Within r2SCAN with spin–orbit coupling, NaCl-type mercury telluride (r2SCAN lattice parameters and atomic positions) (remark: without dispersion, so weakly bound layers or chains may lie too far apart; the lattice has imaginary phonons at 295 K in one or more functionals) is found to have a ballistic-limit conductance per cross-sectional area, current crossing the (001) plane of 0.548 ×10¹⁵ S/m², a ballistic-limit conductance per cross-sectional area, current crossing the (110) plane of 0.605 ×10¹⁵ S/m² and a ballistic-limit conductance per cross-sectional area, current crossing the (111) plane of 0.621 ×10¹⁵ S/m².
cubic LiMgAuSn (space group F-43m, #216) (r2SCAN lattice parameters and atomic positions) was studied in HSE (remark: the lattice has imaginary phonons at 295 K in one or more functionals), where its ballistic-limit conductance per cross-sectional area, current crossing the (001) plane equals 0.243 ×10¹⁵ S/m², its ballistic-limit conductance per cross-sectional area, current crossing the (110) plane equals 0.246 ×10¹⁵ S/m² and its ballistic-limit conductance per cross-sectional area, current crossing the (111) plane equals 0.255 ×10¹⁵ S/m².
Within r²SCAN, orthorhombic W3NiB3 (space group Cmcm, #63) (r2SCAN-optimized geometry with lattice parameters a < b < c) is found to have a ballistic-limit conductance per cross-sectional area, current crossing the (111) plane of 0.493 ×10¹⁵ S/m².
Y3Os8B6 (space group Fmmm) (r2SCAN structure, axes a < b < c) was studied in LAK, where its ballistic-limit conductance per cross-sectional area, current crossing the (111) plane equals 0.471 ×10¹⁵ S/m².
Within r²SCAN, La2IrIn8 (space group P4/mmm) (r2SCAN structure) is found to have a ballistic-limit conductance per cross-sectional area, current crossing the (001) plane of 0.264 ×10¹⁵ S/m², a ballistic-limit conductance per cross-sectional area, current crossing the (100) plane of 0.464 ×10¹⁵ S/m², a ballistic-limit conductance per cross-sectional area, current crossing the (110) plane of 0.485 ×10¹⁵ S/m², a ballistic-limit conductance per cross-sectional area, current crossing the (101) plane of 0.451 ×10¹⁵ S/m² and a ballistic-limit conductance per cross-sectional area, current crossing the (111) plane of 0.472 ×10¹⁵ S/m².
orthorhombic LaNi2AsN (space group Cmcm, #63) (r2SCAN-relaxed structure, a < c < b) was studied in GGA-PBEsol, where its ballistic-limit conductance per cross-sectional area, current crossing the (001) plane equals 0.503 ×10¹⁵ S/m², its ballistic-limit conductance per cross-sectional area, current crossing the (100) plane equals 0.544 ×10¹⁵ S/m², its ballistic-limit conductance per cross-sectional area, current crossing the (010) plane equals 0.438 ×10¹⁵ S/m², its ballistic-limit conductance per cross-sectional area, current crossing the (110) plane equals 0.540 ×10¹⁵ S/m², its ballistic-limit conductance per cross-sectional area, current crossing the (101) plane equals 0.535 ×10¹⁵ S/m² and its ballistic-limit conductance per cross-sectional area, current crossing the (011) plane equals 0.510 ×10¹⁵ S/m².
Within HSE, orthorhombic SrNi5P3 (space group Cmcm, #63) (r2SCAN-relaxed structure, a < c < b) is found to have a ballistic-limit conductance per cross-sectional area, current crossing the (001) plane of 0.303 ×10¹⁵ S/m², a ballistic-limit conductance per cross-sectional area, current crossing the (100) plane of 0.394 ×10¹⁵ S/m², a ballistic-limit conductance per cross-sectional area, current crossing the (010) plane of 0.251 ×10¹⁵ S/m², a ballistic-limit conductance per cross-sectional area, current crossing the (110) plane of 0.389 ×10¹⁵ S/m², a ballistic-limit conductance per cross-sectional area, current crossing the (101) plane of 0.399 ×10¹⁵ S/m² and a ballistic-limit conductance per cross-sectional area, current crossing the (011) plane of 0.291 ×10¹⁵ S/m².
orthorhombic YCoSi2 (space group Cmcm, #63) (at the r2SCAN equilibrium geometry, lattice constants ordered c < a < b) was studied in GGA-PBEsol, where its ballistic-limit conductance per cross-sectional area, current crossing the (111) plane equals 0.696 ×10¹⁵ S/m².
Hf5GaSn3 (space group P63/mcm) (r2SCAN structure) was studied in GGA-PBEsol, where its ballistic-limit conductance per cross-sectional area, current crossing the (0001) plane equals 0.499 ×10¹⁵ S/m², its ballistic-limit conductance per cross-sectional area, current crossing the (10-10) plane equals 0.260 ×10¹⁵ S/m², its ballistic-limit conductance per cross-sectional area, current crossing the (11-20) plane equals 0.263 ×10¹⁵ S/m² and its ballistic-limit conductance per cross-sectional area, current crossing the (10-11) plane equals 0.439 ×10¹⁵ S/m².
Within r2SCAN with spin–orbit coupling, CaNi4Sn2 (space group I4/mcm) (r2SCAN structure) is found to have a ballistic-limit conductance per cross-sectional area, current crossing the (001) plane of 0.556 ×10¹⁵ S/m², a ballistic-limit conductance per cross-sectional area, current crossing the (100) plane of 0.368 ×10¹⁵ S/m², a ballistic-limit conductance per cross-sectional area, current crossing the (110) plane of 0.360 ×10¹⁵ S/m², a ballistic-limit conductance per cross-sectional area, current crossing the (101) plane of 0.501 ×10¹⁵ S/m² and a ballistic-limit conductance per cross-sectional area, current crossing the (111) plane of 0.457 ×10¹⁵ S/m².
orthorhombic Y11Ni4In9 (space group Cmmm, #65) (at the r2SCAN equilibrium geometry, lattice constants ordered c < a < b) was studied in GGA-PBEsol, where its ballistic-limit conductance per cross-sectional area, current crossing the (111) plane equals 0.375 ×10¹⁵ S/m².
FeB-type HfSi (space group Pnma) was studied in LAK (remark: not checked against measurements), where its ballistic-limit conductance per cross-sectional area, current crossing the (001) plane equals 0.215 ×10¹⁵ S/m², its ballistic-limit conductance per cross-sectional area, current crossing the (100) plane equals 0.232 ×10¹⁵ S/m², its ballistic-limit conductance per cross-sectional area, current crossing the (010) plane equals 0.251 ×10¹⁵ S/m², its ballistic-limit conductance per cross-sectional area, current crossing the (110) plane equals 0.243 ×10¹⁵ S/m², its ballistic-limit conductance per cross-sectional area, current crossing the (101) plane equals 0.225 ×10¹⁵ S/m² and its ballistic-limit conductance per cross-sectional area, current crossing the (011) plane equals 0.243 ×10¹⁵ S/m².
HfSiSe (space group P4/nmm) (r2SCAN structure) was studied in GGA-PBEsol, where its ballistic-limit conductance per cross-sectional area, current crossing the (001) plane equals 0.0825 ×10¹⁵ S/m², its ballistic-limit conductance per cross-sectional area, current crossing the (100) plane equals 0.302 ×10¹⁵ S/m², its ballistic-limit conductance per cross-sectional area, current crossing the (110) plane equals 0.274 ×10¹⁵ S/m², its ballistic-limit conductance per cross-sectional area, current crossing the (101) plane equals 0.286 ×10¹⁵ S/m² and its ballistic-limit conductance per cross-sectional area, current crossing the (111) plane equals 0.267 ×10¹⁵ S/m².
tetragonal YPd2O4 (space group I41/a, #88) (r2SCAN lattice parameters and atomic positions) was studied in GGA-PBEsol, where its ballistic-limit conductance per cross-sectional area, current crossing the (001) plane equals 0.0620 ×10¹⁵ S/m², its ballistic-limit conductance per cross-sectional area, current crossing the (100) plane equals 0.354 ×10¹⁵ S/m², its ballistic-limit conductance per cross-sectional area, current crossing the (110) plane equals 0.440 ×10¹⁵ S/m², its ballistic-limit conductance per cross-sectional area, current crossing the (101) plane equals 0.310 ×10¹⁵ S/m² and its ballistic-limit conductance per cross-sectional area, current crossing the (111) plane equals 0.409 ×10¹⁵ S/m².
tetragonal molybdenum disilicide (r2SCAN lattice parameters and atomic positions) was studied in r²SCAN, where its ballistic-limit conductance per cross-sectional area, current crossing the (001) plane equals 0.120 ×10¹⁵ S/m², its ballistic-limit conductance per cross-sectional area, current crossing the (100) plane equals 0.108 ×10¹⁵ S/m², its ballistic-limit conductance per cross-sectional area, current crossing the (110) plane equals 0.113 ×10¹⁵ S/m², its ballistic-limit conductance per cross-sectional area, current crossing the (101) plane equals 0.126 ×10¹⁵ S/m² and its ballistic-limit conductance per cross-sectional area, current crossing the (111) plane equals 0.121 ×10¹⁵ S/m².
Al2Y (space group Fd-3m) was studied in RPBE (remark: not checked against measurements), where its ballistic-limit conductance per cross-sectional area, current crossing the (001) plane equals 0.424 ×10¹⁵ S/m², its ballistic-limit conductance per cross-sectional area, current crossing the (110) plane equals 0.434 ×10¹⁵ S/m², its ballistic-limit conductance per cross-sectional area, current crossing the (111) plane equals 0.428 ×10¹⁵ S/m² and its ballistic conductance per area, mean over all planes equals 0.433 ×10¹⁵ S/m².